Simulation summary

compound; symmetry; system; theory; remark; result
uncovered (110) face of tungsten; -; "C atom (in CO; bonded to O, and to 4 W of the surface) of the adsorbed product of the step CoCp(CO)2 → Co(C5H5)(CO)* + CO*, at a coverage of 0.88/nm²"; r2SCAN ΔSCF on r2SCAN+rVV10 geometries; "its lab check passed, but had no case like this; the product may have lower forms"; core-level C 1s binding energy (from the Fermi level, calibrated to one measured line) 284.76 eV
TiN; Fm-3m; freestanding 0.75 nm thick membrane with (110) surface orientation, made, 5-atomic-layer film with current flowing along [1-10] at 300 K; PBEsol on rescaled r2SCAN geometries; not checked against measurements; "ballistic conductance per width (Fermi level shifted by -0.2 eV) 8.21 G₀/nm; ballistic conductance per width (Fermi level shifted by -0.1 eV) 8.21 G₀/nm; ballistic conductance per width (Fermi level shifted by +0.1 eV) 9.58 G₀/nm; ballistic conductance per width (Fermi level shifted by +0.2 eV) 9.07 G₀/nm"
reaction SiN(C(CH3)(NCH3))(CH3)* → Me-amd* + Si* on Si-terminated IrSi(011) (axes b < a < c); -; Me-amd: N,N'-dimethylacetamidinate; optB88-vdW//rev-vdW-DF2; the same calculation in rev-vdW-DF2 missed its lab check; activation barrier from the adsorbed reactant 0.98 eV
gas-phase dissociative electron attachment e⁻ + Ir(thd) → Ir⁻ + thd; -; thd: 2,2,6,6-tetramethyl-3,5-heptanedionato; B2GP-PLYP-D3(BJ)//ωB97X-D3(BJ); not checked against measurements; thermochemical threshold energy at 0 K 2.00 eV
amorphous oxide of In and Ga in the atomic ratio 1:1; -; "O atom (bonded to 3 In and 1 Ga; 3.07 Å from the defect) at an O vacancy holding two H (charge +2; as one H on metal and a hydroxyl; the missing O was bonded to 1 In and 2 Ga; nearest metals Ga at 1.8 Å, Ga at 1.9 Å, In at 2.4 Å, Ga at 3.4 Å and In at 3.8 Å)"; HSE06 on r2SCAN geometries; "such values missed their lab check; a learned potential made the glass; the sign means little, as η is near 1"; quadrupole coupling C_Q of ¹⁷O 2.36 MHz
neutral He atom interacting with a neutral Hf atom in vacuum; -; lowest state found, impact parameter b = 0, vs. E_cm; scalar-relativistic PBE0; not checked against measurements; "distance of closest approach (at 300 eV) 0.4674 Å; distance of closest approach (at 1000 eV) 0.295 Å; distance of closest approach (at 3000 eV) 0.1817 Å"
gaseous WO2(NMe2)2; -; name: bis(dimethylamido)dioxotungsten; binary-encounter-Bethe (BEB) theory on Hartree-Fock orbitals with an ωB97M-V threshold; "not checked against measurements; Hartree-Fock's electronic state may differ from DFT's"; "peak total electron-impact ionization cross section 20.9 Å²; electron energy at the peak of the ionization cross section 84 eV"
slab model of the orthorhombic Pca21 Hf0.5Zr0.5O2 (010) surface (free-standing, 2 cation layers); -; polar axis c, Hf and Zr in alternate planes, in-plane lattice relaxed, with areas as cut, bare; r2SCAN+rVV10; "not checked against measurements; the film left that phase as it relaxed, and what it became depends on the search"; mean cation Bader charge in cation layer 1 (counted from the surface, mean of both faces) 2.56 e
β-Si3N4(0001) terminated with 6.0 NH2 and 6.0 NH groups per nm²; -; reaction N-H* + SiH(NMe2)3 → N-Si(NMe2)3* + H2 (first ligand exchange), cell cross-section 1.50 nm² parallel to the surface; ωB97M-V//r2SCAN+rVV10 with a CCSD(T) cluster correction; "not checked against measurements; includes a rearrangement after desorption"; desorption energy of the gaseous product -0.53 eV
surface reaction C2H2(ad) → 2 CH(ad) on the Si-terminated (011) face of PtSi (lattice constants b < a < c); -; -; optB88-vdW//rev-vdW-DF2; "the same calculation in rev-vdW-DF2 missed its lab check; the surface itself rearranges"; "activation barrier from the adsorbed reactant 2.77 eV; energy of the transition state relative to the gas-phase reactant 0.52 eV"
splitting of the free FeCl⁺ molecular ion into a singly charged iron cation and a neutral chlorine atom; -; -; ωB97M-V//ωB97X-D3(BJ); "not checked against measurements; a ground state's spin is unsure"; dissociation energy at 0 K 3.59 eV
ScRu6P4; P-6m2; r2SCAN structure; HSE06 + Boltzmann transport with a constant mean free path; "the same calculation in r2SCAN missed its lab check; so anisotropic that a polycrystal's value can lie far from the mean"; "apparent carrier density from the size of the mean Hall coefficient at 295 K 12.1 ×10²² cm⁻³; Hall mobility at 295 K per nm of mean free path 0.250 cm²/(V s)"
a-InGaZnO4 (low density, 5.24 g/cc); -; "O atom (bonded to 2 In and 2 Zn; 3.58 Å from the defect) at interstitial H (charge +1; as a hydroxyl; nearest metals Ga at 2.5 Å, Zn at 2.5 Å, Zn at 2.9 Å, In at 3.1 Å and In at 3.4 Å)"; r²SCAN; "such values missed their lab check; a learned potential made the glass"; "quadrupole coupling C_Q of ¹⁷O 1.98 MHz; field-gradient asymmetry η 0.33"
one Rh adatom on defective free-standing monolayer 1T-PtSe2 (one Pt vacancy); -; -; HSE06+rVV10 on r2SCAN+rVV10 geometries; "the same calculation in r2SCAN+rVV10 missed its lab check; a much deeper state that heals the lattice may be missing; a lower state that displaces an atom of the sheet isn't counted"; "binding energy (at its deepest site, against the free atom, positive if bound) 6.21 eV; energy relative to an adatom on the pristine sheet (at its deepest site) -3.73 eV"
gas-phase dissociative electron attachment e⁻ + InMe2(NMe2) → InMe(NMe2)⁻ + CH3; -; -; ωB97M-V//ωB97X-D3(BJ); not checked against measurements; thermochemical threshold energy at 0 K 1.16 eV
the reaction Al(CH3CH(CH2)CH3)3Cl* + ScCp2* → Sc(CH3CH(CH2)CH3)Cp2* + Al(CH3CH(CH2)CH3)2Cl* on Al/Sc-terminated Al3Sc(111); -; -; r2SCAN+rVV10//rev-vdW-DF2; the same calculation in rev-vdW-DF2 missed its lab check; activation barrier from the separately adsorbed reactants 1.48 eV
Cu3Au-type HfRh3; -; DFT-r2SCAN optimised crystal structure; r2SCAN + Boltzmann transport with a constant relaxation time; this method missed its lab check on Hall coefficients for a constant mean free path; ordinary weak-field Hall coefficient at 295 K (negative if electron-like) 1.93 ×10⁻¹⁰ m³/C
zinc-blende BP; F-43m; As on P's site, neutral; PBEsol (partly with r2SCAN force constants) + T-matrix and Boltzmann transport; the same calculation in r2SCAN missed its lab check; "lattice thermal conductivity at 300 K (1e17 defects/cm³) 493 W/(m K); lattice thermal conductivity at 300 K (1e18 defects/cm³) 472 W/(m K); lattice thermal conductivity at 300 K (1e19 defects/cm³) 375 W/(m K); lattice thermal conductivity at 300 K (1e20 defects/cm³) 205 W/(m K); lattice thermal conductivity at 300 K (1e21 defects/cm³) 77.7 W/(m K)"
neutral N atom interacting with a neutral Sr atom in vacuum; -; lowest-energy spin-unrestricted solution found; scalar-relativistic r2SCAN; -; "net number of unpaired spins (0.15 Å apart) 3; net number of unpaired spins (0.2 Å apart) 3; net number of unpaired spins (0.25 Å apart) 3; net number of unpaired spins (0.3 Å apart) 1; net number of unpaired spins (0.35 Å apart) 1; net number of unpaired spins (0.4 Å apart) 1"
GaAs(100)-(2×2), ending in As-S pairs; -; "band of the As-S stretch of S bonded to As and two Ga (mixed with the symmetric Ga-S stretch of S bonded to As and two Ga; one mode per cell), cell covering 1.3 square nanometres"; rev-vdW-DF2; -; mean length of the stretching bonds 2.373 Å
amorphous Ga-Zn oxide (Ga:Zn = 1:2); -; "O atom (neighbours Zn at 1.90 Å (which has 3 O), Zn at 1.97 Å (4 O), Ga at 2.07 Å (4 O), Zn at 2.11 Å (4 O); 2.58 Å from the defect) at an O vacancy (charge +1; the missing O was bonded to 1 Ga and 3 Zn; nearest metals Ga at 2.0 Å, Zn at 2.1 Å, Zn at 2.3 Å, Zn at 2.4 Å and Zn at 3.5 Å)"; HSE06 on r2SCAN geometries; "not checked against measurements; a learned potential made the glass; this form is never the stable one in HSE06"; "isotropic ¹⁷O hyperfine coupling -100 MHz; principal ¹⁷O hyperfine value (smallest in size) -90.0 MHz; principal ¹⁷O hyperfine value (middle in size) -90.0 MHz; principal ¹⁷O hyperfine value (largest in size) -119 MHz"
gas-phase DEA reaction AlHF2 + e⁻ → AlF2⁻ + H; -; -; PBE0-D3(BJ)//ωB97X-D3(BJ); not checked against measurements; thermochemical threshold energy at 0 K 1.54 eV
amorphous 4:2:3 indium-gallium-zinc oxide; -; "In atom (bonded to 5 O; to 6 O without the defect; 2.24 Å from the defect) at an O vacancy (charge +2; the missing O was bonded to 2 In and 2 Zn; nearest metals In at 2.2 Å, Zn at 2.3 Å, Zn at 2.4 Å, In at 2.5 Å and In at 3.4 Å)"; r²SCAN; "such values missed their lab check, which had only other elements; a learned potential made the glass"; "quadrupole coupling C_Q of ¹¹⁵In -254 MHz; field-gradient asymmetry η 0.43"
amorphous 5:1:3 indium-gallium-zinc oxide; -; In atom (bonded to 6 O at 2.07 to 2.26 Å), undefected host, quenched structure no. 2; HSE06 on r2SCAN geometries; "such values missed their lab check, which had only other elements; a learned potential made the glass"; quadrupole coupling C_Q of ¹¹⁵In -224 MHz
gaseous bis(bis(trimethylsilyl)amido)tin (Sn(hmds)2); -; "Si atom (bonded to N and 3 C; one of 4 alike), isolated molecule"; r2SCAN+rVV10; -; "bond length Si-N 1.74 Å; shortest bond length Si-C 1.87 Å; longest bond length Si-C 1.88 Å"
the aqueous conversion of [Zn(C2O4)2(H2O)]²⁻ (trigonal bipyramidal, singlet, ligand bound by 4 carboxyl O) to [Zn(C2O4)2(H2O)2]²⁻ (octahedral, singlet, ligand bound by 4 carboxyl O); -; "balanced by liquid water; ligand, in any protonation state: oxalate"; r2SCAN-D4/SMD//B3LYP-D4 with no outer waters; not checked against measurements; standard Gibbs energy change at 25 °C 3.4 kJ/mol
Nb(110) with a terrace Cl density of 4.9 per nm²; -; etch step *NbCl2 + *Cl → NbCl3(g) (the Nb is an adatom, and takes Cl from the terrace), simulation cell with a 1.23 nm² cross-section parallel to the surface; rev-vdW-DF2//r2SCAN+rVV10; "not checked against measurements; the open-shell product is less sure; the saddle may be that of another motion"; overall barrier (largest rise from any state to a later one, desorption included) 4.96 eV
reaction Ru(dmbd)(CO)3(g) + 3 [Al(N(CH3)2)3]2(g) → RuAl6(s) + dmbd(g) + 9 HN(CH3)2(g) + 9 CH3NCH2(g) + 3 CO(g); -; dmbd: 2,3-dimethylbutadiene; ωB97M-V with measured sublimation enthalpies and rev-vdW-DF2's formation energy of the solid; this method missed its lab check; reaction enthalpy at 298 K 21.37 eV
bilayer of MoSSe (Se-Mo-S from the bottom) on WSe2 sliding from AbA BaB to AbA CbC stacking; -; anion positions in capital letters, lowest plane first, strained to remove the lattice mismatch; optB86b-vdW; "not checked against measurements; sensitive to the choice of valence shells"; "interlayer binding energy (in AbA BaB stacking) 25.36 meV/Å²; sliding barrier (out of AbA BaB stacking) 29.13 meV per unit cell; sliding barrier per area (out of AbA BaB stacking) 3.164 meV/Å²; sliding barrier (out of AbA CbC stacking) 2.73 meV per unit cell; peak interlayer shear stress (out of AbA BaB stacking) 646 MPa"
gaseous Ru(Me-amd)2(CO); -; name: carbonylbis(N,N'-dimethylacetamidinato)ruthenium; binary-encounter-Bethe (BEB) theory on Hartree-Fock orbitals with an ωB97M-V threshold; "not checked against measurements; Hartree-Fock's electronic state may differ from DFT's"; "total electron-impact ionization cross section at 8 eV 0.305 Å²; total electron-impact ionization cross section at 10 eV 1.09 Å²; total electron-impact ionization cross section at 12 eV 2.40 Å²; total electron-impact ionization cross section at 15 eV 5.22 Å²; total electron-impact ionization cross section at 20 eV 12.3 Å²; total electron-impact ionization cross section at 30 eV 23.6 Å²"
atomic O adsorbed on α-cristobalite SiO2(101) with 4.9 single silanols per nm²; -; coverage 0.61 per nm², reacted: O2H (with OH from the surface, on Si); rev-vdW-DF2//r2SCAN+rVV10; "the same calculation in r2SCAN+rVV10 missed its lab check; other products may be lower"; reactive adsorption energy from the gas (negative if exothermic) -2.21 eV
S solute atom in the [001]-tilt Σ5 (210) symmetric grain boundary of bcc Mo; -; areal solute density 1/0.89 nm⁻²; r²SCAN; not checked against measurements; free-surface segregation energy from a substitutional site in bulk Mo (negative if bound) (solute at its most stable site on either fracture surface) -5.01 eV